Calculated properties

r2SCAN gives the (100) cubic CaPdSb surface (F4̄3m, No. 216) an E_vac − E_F of 3.81 eV.
VASP (PBEsol) gives sodium-doped SnSe with a dopant concentration of 10^19.8 cm⁻³, grown at 700 °C with anion share 1 and a hydrogen partial pressure of 10^−3 bar a log₁₀ of the free-hole density n_h in cm⁻³ of 20.50, an acceptor ionization energy of 0.00147 eV and a supersaturation in energy terms of -0.371 eV.
band alignment in G0W0 (on r2SCAN's bands) gives the (011̄2) rhombohedral PbZnF₆ surface (R3̄, No. 148) an E_vac − E_VBM at the G0W0 level of 12.24 eV and a depth of the G0W0 quasiparticle conduction band edge below the vacuum level of 6.82 eV.
PBE predicts that Pt2B2O (I4/mmm) has a net spin moment of 0.00 μB/atom.
r2SCAN gives rhombohedral Y₃CNF₂ (R3̄m, No. 166) a Wulff-shape surface energy Σγ_hkl A_hkl/ΣA_hkl of 0.58 J m-2, a surface area fraction of the dominant form on the equilibrium crystal shape of 60 %, a flatness of the Wulff polyhedron of 3.45, an elongation of the equilibrium morphology of 1 and a formation energy of a 5-nanometer particle of -2.357 eV per atom.
HSE06 predicts that ⅔ NC + ⅓ P on the C face of 3C-SiC(111) at +2.5% strain has an ionization energy of 10.3 eV and an E_ea of 8.26 eV.
r2SCAN gives Ir2BeB2 (P63/mmc) a volumetric mass density of 13.26 g/cc, a decomposition energy ΔE_d (compound minus competing phases) of 179 meV per atom, an energy of cohesion of 6.37 eV per atom and a N(E_F) of 0.25 per eV per atom.
r2SCAN+rVV10 gives orthorhombic Li₃AlSe₃ (P222₁, No. 17) a net spin moment of 0.00 μB/atom.
r2SCAN+rVV10 predicts that AgSbTe2 (P4/mmm) has a net spin moment of 0.00 μB/atom.
an estimate of Eu²⁺'s light (r2SCAN+U ΔSCF and a learned potential's force constants, scaled to measurement) predicts that orthorhombic CaMgSiS₄ (Pnma, No. 62) has an estimated Eu²⁺ 5d–4f emission energy of 2.14 eV.
VASP (r2SCAN) predicts that InP with 3×10¹³ cm⁻³ C at −0.55% strain (remark: the next with an even envelope) has a splitting ΔE to the next level of 17.2 meV.
r2SCAN+rVV10 gives the (0001) hexagonal La₂NiI surface (P6₃/mmc, No. 194) (no spin) a specific surface energy of 0.49 J m-2.
PBE gives hexagonal NaW₄P₅ (P6₃/mmc, No. 194) (no spin) a volumetric mass density of 9.55 g/cc, an energy of cohesion of 5.64 eV per atom and a N(E_F) of 0.30 per eV per atom.
Our DFT code (r2SCAN) gives MoS₂ grown at 1100 °C (anion share 0.75) with Nb at a doping level of 10^20.7 cm⁻³ a log₁₀ of the free-hole density n_h in cm⁻³ of 20.70, a log₁₀(solubility/cm⁻³) of 20.85 and a supersaturation in energy terms of -0.114 eV.
r2SCAN+rVV10 gives monoclinic Cr₂IBrCl₂ (Pm, No. 6) a highest magnetic moment on any atom of 3.45 μB, a magnetisation μ_0M of 0.00 T and an energy of the lowest non-ferromagnetic order relative to the ferromagnetic state of -16 meV per magnetic atom.
r2SCAN predicts that tetragonal Nd₂O₂Te (I4/mmm, No. 139) has a volumetric mass density of 6.97 g/cc.